Br2 I2 La3 O4 Y1 [I4mm] / SevenNet-l3i5+D3(BJ) (machine-learned potential) / bulk modulus: 31 GPa
Ag3 Li1 S2 Se2 Ti1 [Cmm2] / PBEsol+U / bulk modulus: 34 GPa
Hf1 Sc2 Se4 [Cmmm] / PET-OMat-S (machine-learned potential) / bulk modulus: 64 GPa
Cu1 Li1 Pt2 [Fm-3m] / HSE / bulk modulus: 156 GPa
Ti2 V1 Zn1 [P4/mmm] / MACE-MPA-0 (machine-learned potential) / bulk modulus: 99 GPa
Li2HgSiSSe3 [Cm] / GGA-PBEsol / bulk modulus: 39 GPa
TaWCu2 [Pm] / EAM (force field) / bulk modulus: 125 GPa
Cu1 In1 Sn1 [F-43m] / DFT-LDA / bulk modulus: 83 GPa
Hg1 Pb3 Te4 [P4/mmm] / GFN1-xTB (tight binding) / bulk modulus: 88 GPa
Al3 As5 Ga1 Tl1 [Imm2] / GFN1-xTB (tight binding) / bulk modulus: 53 GPa
Cl1 H1 O1 Th1 [R-3m] / SevenNet-0+D3(BJ) (machine-learned potential) / bulk modulus: 46 GPa
As2 Ga7 P2 Sb3 [I-4m2] / GGA-PBEsol / bulk modulus: 63 GPa